Calculated properties

At the rev-vdW-DF2 level, SiCl₃OC(CH₃)(CHC(CH₃)(O))* on Si-terminated CoSi₂(111) (remark: this method missed its lab check; a lower, chelated state may have been missed) shows a binding energy to the surface (negative if bound) of -1.24 eV and a formation energy against CH₄(g), H₂O(g), SiH₄(g), HCl(g) and H₂(g) of 1.26 eV.

According to r²SCAN-D4//ωB97X-D3(BJ), gaseous Ge(CF3) (name: (trifluoromethyl)germanium) (remark: not checked against measurements) has a VIE of 8.41 eV, an adiabatic ionization energy (rearranged cation) of 7.36 eV, an EA_v of 1.77 eV, an adiabatic EA of 1.91 eV and a VDE (anion) of 1.98 eV.